With SevenNet-0 (machine-learned potential), we obtain for trigonal Ta₅Cr (#164) a lowest q = 0 optical phonon frequency ν_opt (minus sign if imaginary) of 60.17 1/cm.
Calculations on BaSr3S4 (P4/mmm) with LDA yield a lowest q = 0 optical phonon frequency ν_opt (minus sign if imaginary) of 53.04 1/cm, a one-third of the trace of the high-frequency dielectric tensor of 5.035, a polarization-averaged long-wavelength refractive index of 2.244 and a refractive index difference ne − no of -0.001.
Calculations on tetragonal BaPdN (#131) with MACE-MPA-0 (machine-learned potential) yield a lowest q = 0 optical phonon frequency ν_opt (minus sign if imaginary) of 59.26 1/cm.
Calculations on trigonal NbMoS₃Se (#156) (ε_[112̄0] = +0.75%, uniaxial) with r²SCAN+D3(BJ) yield a lowest q = 0 optical phonon frequency ν_opt (minus sign if imaginary) of 26.02 1/cm.
Calculations on cubic LiMoOsAl (#216) ((001)-plane biaxial strain: +1.2%) with PET-OMat-S (machine-learned potential) yield a lowest q = 0 optical phonon frequency ν_opt (minus sign if imaginary) of 171.9 1/cm.
With PBEsol, we obtain for BaAlAgGe2 (I-4m2) a lowest q = 0 optical phonon frequency ν_opt (minus sign if imaginary) of -64.20 1/cm.
With PBEsol, we obtain for monoclinic AlIn₃P₃Sb (#6) a lowest q = 0 optical phonon frequency ν_opt (minus sign if imaginary) of 42.13 1/cm.
With HSE06, we obtain for tetragonal CuAgZnGeS₄ (#82) ([110]–[001] shear strain: +1.12%) a lowest q = 0 optical phonon frequency ν_opt (minus sign if imaginary) of 61.32 1/cm.
With PET-OMat-S (machine-learned potential), we obtain for PdPt2Sb2 (R-3m) (-2% uniaxial strain along [1-100]) a lowest q = 0 optical phonon frequency ν_opt (minus sign if imaginary) of 60.21 1/cm.
With r2SCAN, we obtain for tetragonal magnesium boron nitride (#123) ([110]–[001] shear strain: +1.2%) a lowest q = 0 optical phonon frequency ν_opt (minus sign if imaginary) of 153.9 1/cm, an isotropic average of the lattice thermal conductivity tensor at 300 K of 16.66 W/(m K), a κL (⊥ c, 300 K) of 18.51 W/(m K), a c-axis κ_lat at 300 K of 12.95 W/(m K) and an average κL at 300 K (isotopically pure) of 17.17 W/(m K).
Calculations on BaLuO6Cl (P312) with r2SCAN yield a lowest q = 0 optical phonon frequency ν_opt (minus sign if imaginary) of -43.70 1/cm, a one-third of the trace of the high-frequency dielectric tensor of 3.536 and a polarization-averaged long-wavelength refractive index of 1.880.
With r2SCAN, we obtain for K3ScNb2O8 (P-3m1) a lowest q = 0 optical phonon frequency ν_opt (minus sign if imaginary) of 19.98 1/cm, a one-third of the trace of the high-frequency dielectric tensor of 3.250, a polarization-averaged long-wavelength refractive index of 1.803 and a refractive index difference ne − no of 0.025.
Calculations on orthorhombic TiGaSi (#63) (ε_[010] = -0.8%, uniaxial) with PBEsol yield a lowest q = 0 optical phonon frequency ν_opt (minus sign if imaginary) of 110.5 1/cm.
Calculations on orthorhombic Cd₂Ag₃ (#71) (ε_[001] = -4.5%, uniaxial) with PBEsol yield a lowest q = 0 optical phonon frequency ν_opt (minus sign if imaginary) of 43.38 1/cm.
With PBEsol, we obtain for A15 Ti₃Pt ((111)-plane biaxial strain: +2%) a lowest q = 0 optical phonon frequency ν_opt (minus sign if imaginary) of 112.0 1/cm.
Calculations on rhombohedral tricalcium silicate (#160) ((101̄0)-plane biaxial strain: -1.2%) with PET-OMAD-S+D3(BJ) (machine-learned potential) yield a lowest q = 0 optical phonon frequency ν_opt (minus sign if imaginary) of 47.62 1/cm.
Calculations on trigonal TaCo₂As₂ (#164) with PBEsol yield a lowest q = 0 optical phonon frequency ν_opt (minus sign if imaginary) of 123.1 1/cm.
With GFN1-xTB (tight binding), we obtain for 2H-gallium(III) arsenide ((112̄0)-plane biaxial strain: +3%) a lowest q = 0 optical phonon frequency ν_opt (minus sign if imaginary) of 50.60 1/cm.
With PBEsol, we obtain for CaAlSi (I41md) a lowest q = 0 optical phonon frequency ν_opt (minus sign if imaginary) of 118.0 1/cm, a phonon-induced electrical resistivity parallel to the basal plane at 300 K of 99.34 uOhm cm, a c-axis electron-phonon resistivity at 300 K of 106.2 uOhm cm, an e-ph coupling constant of 1.357 and a mean free path of electrons at 300 K of 2.084 nm.
With r2SCAN, we obtain for orthorhombic MoPt₃ (#47) a lowest q = 0 optical phonon frequency ν_opt (minus sign if imaginary) of 87.15 1/cm.
Calculations on wurtzite SiGe (at p = 2 GPa) with AM05 yield a lowest q = 0 optical phonon frequency ν_opt (minus sign if imaginary) of 66.55 1/cm.
Calculations on cubic NaMoAl₂F₆ (#225) (with the lattice vectors of NaMoTl₂F₆) with SevenNet-0 (machine-learned potential) yield a lowest q = 0 optical phonon frequency ν_opt (minus sign if imaginary) of -192.3 1/cm.
Calculations on orthorhombic Pt₅Pd (#65) ([001]–[100] shear strain: +3%) with PBEsol yield a lowest q = 0 optical phonon frequency ν_opt (minus sign if imaginary) of 105.8 1/cm.
Calculations on triclinic TeSe₃O (#1) ((010)-plane biaxial strain: +1%) with HSE06 yield a lowest q = 0 optical phonon frequency ν_opt (minus sign if imaginary) of 31.13 1/cm.